Within ωB97X-D3(BJ), the insertion reaction NbF5 + SiHCl → Nb(SiHClF)F4 in the gas phase is found to have a r(Nb–F) of the reacting bond in the first reactant of 1.87 angstrom, a Mayer bond index for the Nb-F bond that reacts in the first reactant of 0.93 and a first reactant's Hirshfeld charge on niobium of 1.16 e.